Computed values

When an O atom (bonded to 2 Ga; 3.69 Å from the defect) at an O vacancy (charge 0; the missing O was bonded to 3 Ga; nearest metals Ga at 2.1 Å, Ga at 2.1 Å, Ga at 2.3 Å, Ga at 3.0 Å and Ga at 3.2 Å) in amorphous form of Ga₂O₃ is calculated with DFT (r2SCAN) (remark: such values missed their lab check; a learned potential made the glass), the ¹⁷O QCC (C_Q) is 5.59 MHz and the quadrupolar asymmetry is 0.10.
When a complex of a N-on-O substitution and a Si-on-Hf substitution in ferroelectric orthorhombic HfO₂ (charge state +3, 3-fold coordinated O site, C1 symmetry) is calculated with DFT (r2SCAN), the ⟨d(N–O)⟩ over 2 O neighbors of the defect N is 1.467 angstrom, the ⟨d(Si–O)⟩ over 2 O neighbors of the defect Si is 1.707 angstrom and the net μ_spin is 0 μB.
When the H-decorated V_S near the interface between amorphous HfO₂ and monolayer WS₂ (1.5 Å inside the WS₂ monolayer, measured from interface 1) is calculated with r2SCAN+rVV10 (remark: one site in one model; the passivant doesn't stay bonded at the defect; its depth differs with its charge; the same calculation in HSE06 missed its lab check), the thermodynamic charge transition level ε(+1/0) relative to the valence band maximum of monolayer WS₂ is 1.19 eV and the thermodynamic charge transition level ε(0/-1) relative to the valence band maximum of monolayer WS₂ is 1.63 eV.
We ran PBEsol ΔSCF on r2SCAN+rVV10 geometries on a Si atom (in SiH3; bonded to 3 H, and to N of the surface) of the adsorbed product of the step SiH3(NSi2H6) → SiH3* + NSi2H6* on pristine TiN (100) facet (surface concentration Γ = 0.86 nm⁻²) (remark: its lab check passed, but had no case like this; the program warned about the relaxation's electronic state; the product may have lower forms) and found that its Si 2p3/2 BE (vs. EF, one-point calibration to experiment) is 101.58 eV.
When an O atom (neighbours Ga at 1.84 Å (which has 4 O), Ga at 1.87 Å (4 O), Ga at 1.97 Å (5 O); 3.14 Å from the defect) at an O vacancy (charge +2; the missing O was bonded to 3 Ga; nearest metals Ga at 1.5 Å, Ga at 2.0 Å, Ga at 2.8 Å, Ga at 3.0 Å and Ga at 3.4 Å) in amorphous Ga-Zn oxide (Ga:Zn = 5:1) is calculated with LAK ΔSCF on r2SCAN geometries (remark: not checked against measurements; a learned potential made the glass; without the cell's charged background, about 0.2 eV higher per unit of positive charge), the O 1s XPS binding energy shift vs. the mean over O atoms in the defect-free film is -0.10 eV.
When free-standing monolayer 2H-MoSe₂ with Cl replacing Se next to a vacancy of Se in the opposite Se plane is calculated with hybrid DFT (HSE06) (remark: such sites, shapes and spins missed their lab check), the nearest-neighbor Cl–Mo distance in charge state -1 is 2.41 angstrom and the Bader charge of the Cl atom in charge state -1 is -0.61 e.
We ran HSE06 on r2SCAN geometries on ZnO (space group P63mc) with 2.08% Ge occupancy of the Zn sites (8.8×10²⁰ Ge atoms per cm³) (neutral dopants in a periodic supercell, lattice constants fixed at the undoped r2SCAN values, 3m site symmetry, without SOC) (remark: not checked against measurements) and found that its doped-to-undoped band velocity ratio at the Fermi surface, corrected for supercell band folding is 1.03, its Bloch spectral weight of the unfolded band at the Fermi level EF is 92 %, its relative Ge weight in the band's Fermi-surface states is 2.5 % and its host band weight on the substitution site before doping (at the Fermi surface) is 0.9 %.
We ran r2SCAN+rVV10 on a gain peak (mostly the O-H stretch of OH bonded to Si; the lower in wavenumber of 2 such) in the infrared difference spectrum (after less before, reacting groups only, field normal to the surface, 20 cm-1 line width) of the step Zn-O-H* + HfCl4 → Zn-O-HfCl3* + HCl (earlier: ZnMe2 binds at O-H and loses Me as CH4, then H2O replaces the grafted group's Me with OH, releasing CH4) on SiO₂(101) (α-cristobalite, 4.9 single silanols/nm²) (A_cell = 1.6 nm²) (remark: such values missed their lab check in r2SCAN+rVV10; the product may have lower forms) and found that its harmonic wavenumber is 3764 cm-1.
When an ordered monolayer of the thiol C18H38S (R-SH → RS* + ½ H2, R = octadecyl) on bare Re(0001) (5.08 molecules per nm², 1 per cell) is calculated with optB88-vdW on rev-vdW-DF2 geometries (remark: not checked against measurements), the ΔE_rxn per molecule (vs uncoated surface + gas, negative if favourable) is -3.81 eV.
When EtSH adsorbed on Pt(111), with a quarter layer of O in fcc hollows (2×2) (intact molecule, surface coverage 0.94 nm^-2) is calculated with r2SCAN+rVV10, the adsorbate charge state from Bader charge analysis (net charge, electron gain negative) is 0.35 e and the ΔΦ_ads is -1.16 eV.
When fcc Ir Σ9 (221)[11̄0] symmetrical tilt grain boundary with Ti impurity (most stable solute configuration, Γ = 1/0.89 atoms/nm²) is calculated with DFT (r2SCAN), the shortest Ti–Ir interatomic distance involving the solute is 2.62 angstrom, the Bader charge of the Ti solute is 1.63 e and the Ti solute Voronoi volume is 14.1 Å³.
We ran r2SCAN+rVV10//rev-vdW-DF2 on the reaction Ti(N(CH3)2)2Cl2* → Ti(N(CH3)2)2Cl* + Cl* on Al-terminated Al3Ti(110) precovered with 17.1 H per nm² (lateral cell area: 1.4 nm²) (remark: the same calculation in rev-vdW-DF2 missed its lab check on clean surfaces' barriers; the barrier may be far too high, as the path may not begin at the reactant's lowest pose; the layer rearranges into a higher form than its reference, and a lower one may exist; the search may have missed a lower arrangement of the layer; any barrier to entering the layer is left out) and found that its transition-state energy referenced to the vapor-phase reactant is -0.79 eV.